1. Cu3Ni2RhO6 in C2/m: r²SCAN+U O 2p orbital occupancy per atom 5.0, barycentre of the filled part of the O 2p band referenced to the Fermi energy -4.25 eV
2. CsNa2Cu3P2 in R-3m: r2SCAN Na NQCC (absolute value) 4.13 MHz, highest nuclear quadrupole resonance frequency of sodium 2.06 MHz, EFG V_zz (Cu) -8.74 ×10²¹ V/m², asymmetry parameter of the electric field gradient at Cu 0.13, Cu NQCC (absolute value) 46.5 MHz, highest nuclear quadrupole resonance frequency of copper 23.3 MHz
3. LiAgF4 in C2/m: r²SCAN shifted to the HSE06 gap refractive index at 589 nm in a direction 34° from the a axis 1.47, n(589 nm) at 42° from c 1.95, refractive index along the b axis at 589 nm 2.02
4. Ba3Al2Sn3 in Cmcm: r2SCAN C_abs/V of a small sphere in water (400–700 nm) 11 μm²/μm³, C_abs/V of a small sphere in water (700–1350 nm) 4.3 μm²/μm³
5. CaIrGa5 in P4/mmm: r2SCAN unscreened Drude plasma energy 5.12 eV, lowest plasmon excitation energy 14.53 eV, −ε_1/ε_2 at 633 nm 0.31, solar absorptance of an opaque sample 37 %, visible light transmittance of a 10 nm film 23 %, hyperbolic spectral bandwidth Δ(ħω) 0.00 eV
6. HoBi2O4Cl in P4/mmm: GW (G0W0@r²SCAN) (remark: 4f levels left out) calculated smallest direct band-gap energy E_g,dir 3.11 eV, spectral weight of the quasiparticle peak at the VBM 0.78, Z_CBM 0.83, calculated band gap with SOC 2.74 eV, calculated minimum vertical band gap in the presence of SOC 2.96 eV
7. Rb2PrGdO4 in P-3m1: r²SCAN shifted to the HSE06 gap ordinary refractive index at 589 nm 1.92, refractive index for 589 nm light polarised parallel to the c-axis 1.84
8. AuIn3Ga3Ge2 in P-62m: r2SCAN C_abs/V of a small sphere in water (400–700 nm) 5.9 μm²/μm³, C_abs/V of a small sphere in water (700–1350 nm) 1.7 μm²/μm³